Calculated properties

When the Si-O bond-breaking step in the acid hydrolysis of borosilicate glass by aqueous H<sub>3</sub>O⁺ (cluster model SiF<sub>3</sub>-OB(OH)<sub>2</sub>) (microsolvated by 3 extra waters, 1 mol/L etchant, associative route) is calculated with LC-ωPBE-D3(BJ)/SMD//B3LYP-D4 (remark: this method missed its lab check; the change with temperature is unreliable; a lower path may exist; probably too high, as the hydronium must stay beside the bond), the log10 of the Eyring rate per bond in s⁻¹ (80 °C, 1 mol/L of etchant) is 1.1 and the log10 of the Eyring rate per bond in s⁻¹ (160 °C, 1 mol/L of etchant) is 1.4.
When the aqueous cleavage of the Si-B bond of Si(OH)3-BH3⁻ (a cluster model of boron-doped silicon) by HF (3 further explicit waters, etchant at 1 mol/L, direct path with no adduct) is calculated with ωB97M-V/C-PCM//B3LYP-D4 (remark: this method missed its lab check; the change with temperature is unreliable), the log10 of the Eyring rate per bond in s⁻¹ (80 °C, 1 mol/L of etchant) is 0.7.
We ran ωB97M-V/C-PCM//B3LYP-D4 on the reaction Si(OH)<sub>3</sub>-SiH<sub>3</sub> + F⁻ (Si-Si cleavage, aqueous, Si cluster model) (1 further explicit water, etchant at 1 mol/L, associative path) (remark: this method missed its lab check; the change with temperature is unreliable; with so few waters the separated reactants lie too high, so the etchant seems too reactive) and found that its log10 of the Eyring rate per bond in s⁻¹ (80 °C, 1 mol/L of etchant) is 9.9.
We ran LC-ωPBE-D3(BJ)/SMD//B3LYP-D4 on the breaking of the Ga-N bond in a cluster model of GaN, Ga(OH)<sub>2</sub>(H<sub>2</sub>O)-NHGa(OH)<sub>2</sub>(H<sub>2</sub>O), on reaction with HF<sub>2</sub>⁻ in the aqueous phase (3 additional explicit waters, etchant concentration 1 mol/L, via initial coordination of the entering group to the metal) (remark: this method missed its lab check; the change with temperature is unreliable; the metal has fewer neighbors than in many solids, so may react far more easily than its film; the metal may hold too few waters; ωB97M-V's barriers on metals are below measured ones; forms with a further bridge, which can be much lower, were left out) and found that its log10 of the Eyring rate per bond in s⁻¹ (80 °C, 1 mol/L of etchant) is 3.5.